DFT results

AlCuPt in Imma, no. 74; PBEsol; mean density of states in a window of roughly ±0.2 eV centred on E_F: 0.354 states/eV per atom
Ti5CN4 in I4/m, no. 87; PBE; mean density of states in a window of roughly ±0.2 eV centred on E_F: 0.392 states/eV per atom
MoTaTi2Si4 in Pmm2, no. 25, +1.5% biaxial (001) strain at constant perpendicular cell length; PBEsol; mean density of states in a window of roughly ±0.2 eV centred on E_F: 0.478 states/eV per atom; energy relative to the unstrained structure: 9.218 meV atom⁻¹; average of the two in-plane principal stresses (tension taken as positive): 5.994 GPa
WGeSi in I4mm, no. 107, under biaxial strain of +2.25% in the (100) plane; vdW-DF2; mean density of states in a window of roughly ±0.2 eV centred on E_F: 0.237 states/eV per atom; Fermi velocity averaged over the Fermi surface: 4.626 10⁵ m/s